Computed values

Compound & System & Method & Remark & Isotropic ⁹¹Zr hyperfine coupling a [MHz] \\
\hline
monoclinic zirconium oxide & Hf$_{Zr}$-La$_{Zr}$ complex, charge 0, spin 1/2, about C1 symmetry, nucleus: Zr with 7 O at 2.01 to 2.35 Å, 2.12 Å from the atom with the most spin & HSE06 & a lower, rearranged state exists; the isotropic part is numerically unsure by about 3 MHz; the isotropic part lacks core polarization & 15.6 \\